{"compound": "triclinic Ta3Nb2TiC6", "space_group": "P-1", "system": "neutral vacant carbon site (next to 3 Nb and 3 Ta), periodic cell with 24 atoms", "method": "r2SCAN", "mean outward shift of the defect site's first shell of neighbours [Å]": 0.042, "largest shift of a host atom [Å]": 0.049}
{"compound": "cubic Ti3AuH3", "space_group": "Pm-3n", "system": "neutral carbon in an interstitial position, periodic cell with 28 atoms", "method": "PBEsol+DMFT", "largest lasting moment of a d shell in the paramagnet [μB]": 0.286, "largest instantaneous moment of a d shell [μB]": 1.656}
{"compound": "Fr2NaInF6", "space_group": "Fm-3m", "system": "(110) surface, 9.5 Å film", "method": "HISS", "electron affinity [eV]": 2.0}
{"compound": "tetragonal Sr2Rh4AgSb3", "space_group": "P-4m2", "method": "PBEsol", "density of states within about 0.4 eV of the Fermi level [states/eV per atom]": 0.613}
{"compound": "orthorhombic BaCo2S3", "space_group": "Cmcm", "system": "nitrogen at the sulfur position (4-fold site), substituted fraction x = 1/12", "method": "PBEsol", "density of states within about 0.4 eV of the Fermi level [states/eV per atom]": 0.749, "spin polarisation near the Fermi level [%]": 6.80, "net spin moment of the cell [μB]": 6.775, "largest spin moment on one atom [μB]": 0.783}
{"compound": "tetragonal RhSn2", "space_group": "I4/mcm", "system": "germanium at the tin position, substituted fraction x = 1/16", "method": "HSE06", "density of states within about 0.4 eV of the Fermi level [states/eV per atom]": 0.301}
{"compound": "tetragonal TaPd5Zn4(110)", "space_group": "P4/mmm", "system": "8.0 Å thick", "method": "HSE06", "work function [eV]": 4.3}
{"compound": "Sc6As2P3S", "space_group": "P-1", "system": "Ti substituting for Sc (next to 1 As, 3 P and 2 S), 1 in 18", "method": "r2SCAN", "lattice constant a [Å]": 3.775, "lattice constant b [Å]": 7.561, "lattice constant c [Å]": 8.432, "mean distance from the doped site to its 6 nearest neighbours [Å]": 2.616, "change in volume per atom [%]": -0.888}